| crystal | space group | theory | bulk modulus [GPa] |
|---|---|---|---|
| triclinic HBO2 (metaboric acid) | P1 | r2SCAN | 75 |
| Pb3Th5O4 | P4/mmm | r2SCAN | 96 |
| trigonal NaCr(SeO3)2 | P3 | r2SCAN+U | 48 |
| cubic Hf2FeCo | Fm-3m | r2SCAN | 157 |
| tetragonal NaMgBi | P4/nmm | r2SCAN+rVV10 | 27 |
| rhombohedral MgNbO3 | R3c | r2SCAN | 185 |
| tetragonal ordered AuCd0.75Zn0.25 | P4/mmm | r2SCAN | 109 |
| tetragonal InGeTe2 | P4/mmm | PBEsol | 51 |
| Y2O2Te | I4/mmm | r2SCAN | 86 |
| tetragonal CuAl3Sb2Te2 | P-4m2 | r2SCAN | 56 |
| monoclinic ordered K1.5Na0.5NiO2 | C2/m | r2SCAN+U | 36 |
| SiAs2Te4 | R-3m | r2SCAN+D4 | 37 |
| rhombohedral YTh4N5 | R-3m | r2SCAN | 180 |
| orthorhombic RhIr3O8 | Cmmm | r2SCAN | 289 |
| tetragonal Co2Pt3 | I4/mmm | r2SCAN | 237 |
| La5Sn3O | P63/mcm | r2SCAN+rVV10 | 63 |
| orthorhombic Ba2La4CuPtO10 | Cmmm | r2SCAN+U | 124 |
| tolovkite (IrSbS) | P213 | r2SCAN+D4 | 156 |
| hexagonal CaTiO2 | P-6m2 | r2SCAN+U | 118 |
| Mg6B2N | P-6m2 | PBEsol | 62 |
| orthorhombic CaRhIr | Cmcm | r2SCAN | 160 |
| cubic CdHf3N4 | Pm-3m | r2SCAN | 252 |
| trigonal CaY2S3 | P-3m1 | r2SCAN | 83 |
| monoclinic Cu2HgSiTe3Se | Cm | r2SCAN+rVV10 | 59 |
| cubic Rh2Ge | Fm-3m | PBEsol | 207 |
| Nb3VO8 | P-4m2 | r2SCAN | 141 |
| antiperovskite Co3SnC | - | r2SCAN | 220 |
| orthorhombic Ca7Si3O | Cmcm | r2SCAN | 43 |
| cubic Ac2Sn2O7 | Fd-3m | r2SCAN | 163 |
| tetragonal NiNbSbO6 | P42nm | r2SCAN+U | 195 |
| tetragonal Al2WO6 | P42/mnm | r2SCAN | 241 |
| monoclinic V2F5 | C2/c | r2SCAN | 64 |